When the aqueous [Sr(C$_{6}$H$_{4}$O$_{2}$)(OH)(H$_{2}$O)$_{5}$]⁻ ion (square antiprismatic, singlet, ligand bound by 2 phenolic O; ligand, in any protonation state: catecholate) is calculated with ωB97M-V/SMD//B3LYP-D4 with 12 explicit outer waters (remark: a species often fell apart among outer waters), the intrinsic atomic orbital charge summed over the explicit outer waters is -0.42 e.
We ran ωB97M-V/SMD//B3LYP-D4 with 12 explicit outer waters on aqueous [Fe(C2H3N3)2(OH)(H2O)3]²⁺ (octahedral, sextet, ligand bound by 2 ring N, protonated at ring N ×2; ligand, in any protonation state: 1,2,4-triazole) and found that its intrinsic atomic orbital charge summed over the explicit outer waters is 0.54 e.